Computed values

formula, symmetry, system, experiment, functional, result
cubic perovskite lead zirconium oxide, -, -, "density = 7.9826 g/cm³ (cubic perovskite, 520 K, X-ray density from lattice constant)", DFT-r2SCAN, density 7.99 g/cm³; energy above competing phases 92 meV/atom; cohesive energy 6.06 eV/atom
FeHf2As2, P6_3/mmc, -, -, DFT-r2SCAN, volume 17.1 Å³ per atom
Fe3Co3Rh2, Amm2, -, -, DFT-r2SCAN, shear modulus 86 GPa; Young's modulus 225 GPa
V4La2Li3O12, Cmmm, -, -, DFT-r2SCAN, theoretical band gap 0.00 eV
VTa2N5, Pm, -, -, DFT-r2SCAN, formation energy -1.07 eV per atom
PdGa2O5, Pnnm, -, -, DFT-r2SCAN, theoretical band gap 1.01 eV
IrO2, Pa-3, -, -, DFT-r2SCAN, largest atomic moment 0.28 μB; magnetisation 0.25 T; size of the spin polarisation at Fermi level 22 %; lead of parallel spins over the best other order 12 meV per magnetic atom
GeMoO4, P2_1/c, -, -, DFT-r2SCAN, theoretical least direct gap 0.55 eV
C26H26O2N10S14, P-1, -, -, HSE06+D3, theoretical least direct gap 0.33 eV; density 1.60 g/cm³; energy above competing phases 292 meV/atom
CrPa2Si2, C2/m, non-spin-polarized, -, DFT-r2SCAN, formation energy -0.34 eV per atom
V4HfO6, P-31m, -, -, r2SCAN+U, largest atomic moment 2.18 μB; magnetisation 0.00 T; lead of parallel spins over the best other order -477 meV per magnetic atom
CuMn3Po4, Pccm, "(010) surface, non-spin-polarized", -, DFT-r2SCAN, surface energy 0.05 J/m²